DFT results

PdAu (space group R$\bar{3}$m, No. 166), under biaxial strain of -1.5% in the (10$\bar{1}$0) plane; PBE; mean density of states in a window of roughly ±0.2 eV centred on E$_{F}$: 0.645 states/eV per atom; average band velocity magnitude at E$_{F}$: 5.085 10⁵ m/s; energy relative to the unstrained structure: 4.781 meV/atom; half-trace of the in-plane stress tensor (compression negative): -2.909 GPa
TaCr$_{3}$Si$_{4}$ (space group R3, No. 146), uniaxial [0001] strain of +1%; PBEsol; mean density of states in a window of roughly ±0.2 eV centred on E$_{F}$: 0.886 states/eV per atom; energy relative to the unstrained structure: 1.128 meV/atom; axial stress under uniaxial loading (tensile positive): 2.910 GPa
nickel monoaluminide (NiAl) (space group P2$_{1}$3, No. 198); PBEsol; mean density of states in a window of roughly ±0.2 eV centred on E$_{F}$: 0.292 states/eV per atom
W$_{2}$MoN$_{3}$ (space group P$\bar{6}$m2, No. 187), uniaxial [1$\bar{1}$00] strain of -2%; PBEsol; mean density of states in a window of roughly ±0.2 eV centred on E$_{F}$: 0.529 states/eV per atom; energy relative to the unstrained structure: 7.314 meV/atom; axial stress under uniaxial loading (tensile positive): -11.49 GPa
ZrVN$_{2}$ (space group P$\bar{6}$m2, No. 187), at the lattice parameters of ZrTiN$_{2}$; r²SCAN+rVV10; mean density of states in a window of roughly ±0.2 eV centred on E$_{F}$: 0.636 states/eV per atom
LiRh2Sn (space group Fm-3m); WC; mean density of states in a window of roughly ±0.2 eV centred on E$_{F}$: 0.304 states/eV per atom; average band velocity magnitude at E$_{F}$: 7.286 10⁵ m/s
trichromium silicide (Cr$_{3}$Si) (space group Pm$\bar{3}$n, No. 223), +2.25% [110]/[001] shear strain; PBEsol; mean density of states in a window of roughly ±0.2 eV centred on E$_{F}$: 0.683 states/eV per atom; energy relative to the unstrained structure: 2.754 meV/atom; τ: 3.505 GPa
ordered Hf$_{0.5}$Zr$_{0.5}$N (space group P$\bar{6}$m2, No. 187), uniaxial [1$\bar{1}$00] strain of +1%; optB86b-vdW; mean density of states in a window of roughly ±0.2 eV centred on E$_{F}$: 0.264 states/eV per atom; energy relative to the unstrained structure: 1.547 meV/atom; axial stress under uniaxial loading (tensile positive): 4.413 GPa
AlB2-type hafnium diboride; AM05; mean density of states in a window of roughly ±0.2 eV centred on E$_{F}$: 0.098 states/eV per atom; free-carrier plasma energy averaged over all directions: 4.762 eV; ab-plane unscreened plasma frequency: 4.856 eV; bare c-axis plasma frequency ω$_{p}$,c: 4.569 eV; directionally averaged resistivity–mean free path product: 21.56 10⁻¹⁶ Ω m²; basal-plane ρλ: 20.73 10⁻¹⁶ Ω m²
Ge$_{2}$CrWTe$_{6}$, two-dimensional crystal; PBE; mean density of states in a window of roughly ±0.2 eV centred on E$_{F}$: 0.465 states/eV per atom; spin polarization ratio near the Fermi energy: 51.85 %; largest local spin magnetic moment μ$_{spin}$: 2.792 Bohr magnetons
1T-platinum(IV) selenide, under 3 GPa; TPSS; mean density of states in a window of roughly ±0.2 eV centred on E$_{F}$: 0.228 states/eV per atom
AuCuSn$_{2}$ (space group P$\bar{3}$m1, No. 164), under uniaxial strain of -3.6% in the [0001] direction, other dimensions fixed; PBE; mean density of states in a window of roughly ±0.2 eV centred on E$_{F}$: 0.327 states/eV per atom; average band velocity magnitude at E$_{F}$: 11.57 10⁵ m/s; energy relative to the unstrained structure: 13.98 meV/atom; axial stress under uniaxial loading (tensile positive): -6.258 GPa
MnP-type WP (space group Pnma), +0.75% biaxial strain in the (001) plane; PBE; mean density of states in a window of roughly ±0.2 eV centred on E$_{F}$: 0.422 states/eV per atom; energy relative to the unstrained structure: 1.437 meV/atom; half-trace of the in-plane stress tensor (compression negative): 2.178 GPa
ordered NiGe$_{0.25}$Si$_{0.75}$ (space group R3, No. 146); PBE; mean density of states in a window of roughly ±0.2 eV centred on E$_{F}$: 0.354 states/eV per atom
AuGa (space group Pnma, No. 62); r2SCAN; mean density of states in a window of roughly ±0.2 eV centred on E$_{F}$: 0.220 states/eV per atom
Ti$_{2}$NbCN$_{2}$ (space group P$\bar{3}$m1, No. 164), under biaxial strain of -1.5% in the (0001) plane; PBE (remark: doubtful: the k-mesh, or the interpolation on it, may be too coarse); mean density of states in a window of roughly ±0.2 eV centred on E$_{F}$: 0.361 states/eV per atom
NiAg$_{3}$ (space group P4/mmm, No. 123); PBEsol (remark: doubtful); mean density of states in a window of roughly ±0.2 eV centred on E$_{F}$: 0.564 states/eV per atom
HfNbCSi (space group R3m); PBE; mean density of states in a window of roughly ±0.2 eV centred on E$_{F}$: 0.701 states/eV per atom; average band velocity magnitude at E$_{F}$: 3.426 10⁵ m/s
SnSb2S2Te2 (space group I-4m2); PBE (remark: doubtful); mean density of states in a window of roughly ±0.2 eV centred on E$_{F}$: 0.363 states/eV per atom
LaRu2BiO6 (space group R32); PBEsol; mean density of states in a window of roughly ±0.2 eV centred on E$_{F}$: 0.553 states/eV per atom; spin polarization ratio near the Fermi energy: -60.08 %; largest local spin magnetic moment μ$_{spin}$: 0.736 Bohr magnetons
HfTi$_{2}$VSi$_{4}$ (space group Pmm2, No. 25); WC; mean density of states in a window of roughly ±0.2 eV centred on E$_{F}$: 0.560 states/eV per atom
Pt$_{3}$PdGeSi$_{3}$ (space group Pm, No. 6); PBEsol; mean density of states in a window of roughly ±0.2 eV centred on E$_{F}$: 0.235 states/eV per atom
Ba$_{3}$Hg$_{3}$As$_{2}$P (space group P$\bar{6}$, No. 174); PBE+SOC; mean density of states in a window of roughly ±0.2 eV centred on E$_{F}$: 0.413 states/eV per atom
Au$_{3}$CuSn$_{4}$ (space group P2/m, No. 10); PBEsol; mean density of states in a window of roughly ±0.2 eV centred on E$_{F}$: 0.330 states/eV per atom
trisodium antimonide (Na$_{3}$Sb) (space group Pmm2, No. 25); PBEsol+D3(BJ); mean density of states in a window of roughly ±0.2 eV centred on E$_{F}$: 0.228 states/eV per atom
Ta₂WCN₂ (space group Amm2), (100) plane strained biaxially by +0.8%; PBE; mean density of states in a window of roughly ±0.2 eV centred on E$_{F}$: 0.057 states/eV per atom; energy relative to the unstrained structure: 3.394 meV/atom; half-trace of the in-plane stress tensor (compression negative): 6.204 GPa
Cd$_{2}$Bi (space group P6$_{3}$/mmc, No. 194), under 6 GPa; PBEsol; mean density of states in a window of roughly ±0.2 eV centred on E$_{F}$: 0.424 states/eV per atom
MnFeCo2Ni4 (space group Pmm2), +2% uniaxial strain along [100], other dimensions held; r2SCAN; mean density of states in a window of roughly ±0.2 eV centred on E$_{F}$: 0.698 states/eV per atom; spin polarization ratio near the Fermi energy: -58.89 %; largest local spin magnetic moment μ$_{spin}$: 3.519 Bohr magnetons
TiNiAl4 (space group Amm2); PBEsol; mean density of states in a window of roughly ±0.2 eV centred on E$_{F}$: 0.545 states/eV per atom
SrZrNi$_{4}$P$_{4}$ (space group C2/m, No. 12); PBEsol; mean density of states in a window of roughly ±0.2 eV centred on E$_{F}$: 0.327 states/eV per atom
Pt$_{5}$NiSi$_{3}$ (space group Amm2, No. 38), under biaxial strain of -3% in the (001) plane; PBEsol; mean density of states in a window of roughly ±0.2 eV centred on E$_{F}$: 0.219 states/eV per atom; energy relative to the unstrained structure: 10.97 meV/atom; half-trace of the in-plane stress tensor (compression negative): -3.901 GPa
AlCo (space group Pm$\bar{3}$m, No. 221), at the lattice parameters of SiCo; LDA; mean density of states in a window of roughly ±0.2 eV centred on E$_{F}$: 0.365 states/eV per atom; largest local spin magnetic moment μ$_{spin}$: 0.000 Bohr magnetons